Calculations on a freestanding ZnO thin film with (100) surfaces and 8 cation layers derived from the Fm-3m rocksalt structure (bare surfaces) with PBEsol on r²SCAN+rVV10 geometries (remark: not checked against measurements) yield a surface energy (mean of both faces) of 0.74 J m⁻², an energy relative to bulk wurtzite (P63mc) of 330.7 meV per cation, an energy of the crystal that it was cut from relative to the bulk wurtzite (P63mc) phase of 226.5 meV per cation and an absolute electrostatic potential energy difference between the vacuum regions on either side of the slab of 0.00 eV.

With one-shot HSE06 on r²SCAN+rVV10 orbitals and geometries, we obtain for a slab model of the antipolar orthorhombic Pbca HfO2 (100) surface (free-standing, 6 cation layers) (hkl for a 10.0 × 5.2 × 5.0 Å cell, 2 O_ads (peroxo) per 26 Å² cell per side) (remark: not checked against measurements) a surface energy (mean of both faces, relative to the crystal and free O2 at 0 K) of 2.33 J m⁻², an E − E_ref (ref.: bulk monoclinic P21/c with isolated O2 at 0 K) of 694.6 meV per cation, an energy of the uncleaved crystal above the bulk monoclinic phase (space group P21/c) of 56.9 meV per cation, an energy to add oxygen from O2 to the adsorbate-free film as peroxide, per added atom (negative if downhill) of 0.306 eV and an ionisation energy minus that of the adsorbate-free film (taken from the bulk valence band edge, mean of both sides) of 1.07 eV.

Calculations on a free-standing (011) film of 12 cation layers cut from polar orthorhombic (Pca21) Hf0.5Zr0.5O2 (polar axis c, Hf and Zr in alternate planes, with 1 × (F⁻ added on the positive face and O replaced by F on the negative face) per 37 Å² cell) with r²SCAN+rVV10 (remark: not checked against measurements) yield a surface energy (mean of both faces, relative to the crystal and free HF and H2O at 0 K) of 1.19 J m⁻², a total energy referenced to the monoclinic (P21/c) bulk crystal and isolated HF and H2O at T = 0 K of 270.0 meV per cation, an energy of the uncleaved crystal above the bulk monoclinic phase (space group P21/c) of 38.7 meV per cation and a vacuum-level shift on going from the negatively to the positively polarised face of 2.18 eV.

With r²SCAN on r²SCAN+rVV10 geometries, we obtain for a substrate-free ZrO2 film 6 cation layers thick, cut parallel to the (010) plane of the monoclinic P21/c crystal (27 Å² surface cell with 1 O chemisorbed on each side of the slab in a peroxide configuration) (remark: not checked against measurements) a surface energy (mean of both faces, relative to the crystal and free O2 at 0 K) of 1.35 J m⁻², an E − E_ref (ref.: bulk monoclinic P21/c with isolated O2 at 0 K) of 376.1 meV per cation, an energy to add oxygen from O2 to the adsorbate-free film as peroxide, per added atom (negative if downhill) of -0.065 eV and an absolute electrostatic potential energy difference between the vacuum regions on either side of the slab of 0.00 eV.

Calculations on the (3 -1 1) face of iridium (Fm-3m, no. 225) (off-cut from (100), not reconstructed) with GGA-PBEsol (remark: not checked against measurements) yield a surface energy of 3.33 J m⁻².

With r²SCAN+rVV10//rev-vdW-DF2, we obtain for the (10-12) surface of vanadium disilicide (P6222, no. 180) (outer planes as cut: Si/VSi/V/VSi at depths of 0.0/0.4/0.8/1.2 Å) (remark: not checked against measurements) a surface energy (at mid-range chemical potentials) of 2.98 J m⁻².

Calculations on an unsupported 6-cation-layer slab model of the (10-10) surface of α-Ga2O3 (corundum, R-3c) (indexed with a = 5.0 Å, b = 5.0 Å, c = 13.4 Å, no adsorbates) with r²SCAN+rVV10 (remark: not checked against measurements) yield a surface energy (mean of both faces) of 2.00 J m⁻², an energy relative to the bulk β (C2/m) phase of 695.8 meV per cation, an energy of the crystal that it was cut from relative to the bulk β (C2/m) phase of -1.3 meV per cation and an absolute electrostatic potential energy difference between the vacuum regions on either side of the slab of 0.00 eV.

Calculations on the (201) surface of nickel monosilicide (Pnma, no. 62) (outer planes as cut: Si/Ni/Si/Ni at depths of 0.0/0.4/0.5/0.6 Å, axes: 5.2 × 3.4 × 5.6 Å) with r²SCAN+rVV10//rev-vdW-DF2 (remark: not checked against measurements) yield a surface energy of 2.63 J m⁻².

With r²SCAN+rVV10, we obtain for a free-standing (100) film of 6 cation layers cut from rutile (P42/mnm) TiO2 (2×2 cell, with 3 × (O replaced by NH) on each face per 54 Å² cell) (remark: not checked against measurements) a surface energy (mean of both faces, relative to the crystal and free NH3 and H2O at 0 K) of 2.13 J m⁻² and a reaction energy relative to the bare film per O replaced by NH, with NH3 consumed and H2O released (negative if favorable) of 1.084 eV.

With one-shot HSE06 on r²SCAN+rVV10 orbitals and geometries, we obtain for an unsupported w-GaN(10-10) film (P6_3mc, 5 cation layers) (bare surfaces) (remark: not checked against measurements) a surface energy (mean of both faces) of 1.79 J m⁻² and an energy relative to bulk wurtzite (P63mc) of 369.6 meV per cation.

Calculations on the (10-12) surface of WAl5 (P6322, no. 182) (outer planes as cut: Al2/AlW/Al2/Al2 at depths of 0.0/0.5/1.0/1.5 Å) with rev-vdW-DF2 (remark: not checked against measurements) yield a surface energy (at mid-range chemical potentials) of 2.07 J m⁻², a surface energy (Al-poor limit) of 2.08 J m⁻² and a surface energy (Al-rich limit) of 2.05 J m⁻².

With r²SCAN on r²SCAN+rVV10 geometries, we obtain for a freestanding rutile-type GeO2 (P42/mnm) nanosheet with (101) faces and a thickness of 3 cation layers (bare surfaces) (remark: not checked against measurements; it may have no barrier to the lower form; only metastable) a surface energy (mean of both faces) of 1.80 J m⁻², an energy difference ΔE relative to the bulk tetragonal rutile (P42/mnm) phase of 870.1 meV per cation and an absolute electrostatic potential energy difference between the vacuum regions on either side of the slab of 0.00 eV.

Calculations on the (02-21) surface of Ni2Al3 (P-3m1, no. 164) (outer planes as cut: Ni/Ni/Al/Al2 at depths of 0.0/0.1/0.8/0.9 Å, axes: 4.0 × 4.0 × 4.9 Å) with rev-vdW-DF2 (remark: not checked against measurements) yield a surface energy (at mid-range chemical potentials) of 2.48 J m⁻², a surface energy (Al-poor limit) of 2.36 J m⁻² and a surface energy (Al-rich limit) of 2.61 J m⁻².

With r²SCAN+rVV10//rev-vdW-DF2, we obtain for the (111) surface of rhodium silicide (Pnma, no. 62) (outer planes as cut: Rh/Si2/Rh/Si at depths of 0.0/0.1/0.3/0.4 Å, axes: 5.6 × 3.1 × 6.4 Å) (remark: not checked against measurements) a surface energy of 2.51 J m⁻².

Calculations on the (3 -1 1) face of titanium nitride (Fm-3m, no. 225) (unreconstructed, vicinal to (100), most stable step-edge termination (PBEsol, mid-range chemical potentials), lowest-coordinated atom 3-fold N, excess of 0.5 N atoms per period relative to bulk plus terraces) with RPBE on rescaled PBEsol geometries (remark: not checked against measurements) yield a surface energy (chemical potentials midway between the pure elements' limits) of 1.96 J m⁻².